{"compound": "SnPt₃Te₈", "space_group": "No. 164", "method": "PBEsol", "lattice constant a [Å]": 8.179, "unit cell dimension c [Å]": 5.253, "ρ [g cm⁻³]": 9.411, "mean nearest-neighbour distance [Å]": 2.724}
{"compound": "Ca₂AuO₂I", "space_group": "No. 166", "system": "under biaxial strain of +0.75% in the (10-10) plane", "method": "r2SCAN", "lattice constant a [Å]": 3.874, "unit cell dimension c [Å]": 29.96, "ρ [g cm⁻³]": 5.540, "mean nearest-neighbour distance [Å]": 2.329, "shortest center-to-vertex distance in the O coordination polyhedron [Å]": 2.019, "maximum distance from O to its first-shell neighbors [Å]": 2.019}
{"compound": "defect chalcopyrite CdAl2Se4", "space_group": "I-4", "system": "+0.8% biaxial strain in the (001) plane", "method": "r2SCAN", "lattice constant a [Å]": 5.867, "unit cell dimension c [Å]": 10.66, "ρ [g cm⁻³]": 4.365, "mean nearest-neighbour distance [Å]": 2.437, "shortest center-to-vertex distance in the Al coordination polyhedron [Å]": 2.398, "maximum distance from Al to its first-shell neighbors [Å]": 2.402, "expt.": "unstrained CdAl2Se4 (defect chalcopyrite, I-4): density 4.54 g/cm³; unstrained CdAl2Se4 (tetragonal, chalcopyrite type, I-4): a = 5.735 Å"}
{"compound": "RbAlPH", "space_group": "No. 186", "method": "HSE06", "lattice constant a [Å]": 3.965, "unit cell dimension c [Å]": 12.78, "ρ [g cm⁻³]": 2.758, "mean nearest-neighbour distance [Å]": 2.106}
{"compound": "SeO3", "space_group": "Cmcm", "system": "at 4 GPa", "method": "HSE06+D3", "lattice constant a [Å]": 5.494, "lattice constant b [Å]": 9.390, "unit cell dimension c [Å]": 4.929, "ρ [g cm⁻³]": 3.316, "mean nearest-neighbour distance [Å]": 1.585, "shortest center-to-vertex distance in the Se coordination polyhedron [Å]": 1.574, "expt.": "SeO3 (P-421c) at ambient pressure: density 3.44 g/cm³"}
{"compound": "TiGeSi₂O₈", "space_group": "No. 6", "method": "r2SCAN", "lattice constant a [Å]": 4.337, "lattice constant b [Å]": 2.787, "unit cell dimension c [Å]": 8.768, "ρ [g cm⁻³]": 4.773, "mean nearest-neighbour distance [Å]": 1.820, "lattice parameter β (conventional cell) [degrees]": 90.06}
{"compound": "Mo2WPt6Cu3", "space_group": "Cmmm", "system": "+1% biaxial strain in the (001) plane", "method": "r2SCAN", "lattice constant a [Å]": 3.954, "lattice constant b [Å]": 11.84, "unit cell dimension c [Å]": 7.390, "ρ [g cm⁻³]": 16.67, "mean nearest-neighbour distance [Å]": 2.684, "shortest center-to-vertex distance in the W coordination polyhedron [Å]": 2.736}
{"compound": "phosphorus", "space_group": "No. 10", "method": "r²SCAN+D3(BJ)", "lattice constant a [Å]": 4.484, "lattice constant b [Å]": 3.288, "unit cell dimension c [Å]": 5.560, "ρ [g cm⁻³]": 2.584, "mean nearest-neighbour distance [Å]": 2.208, "lattice parameter β (conventional cell) [degrees]": 103.8, "expt.": "P (P4 molecular solid): density 1.82 g/cm³ (298 K)"}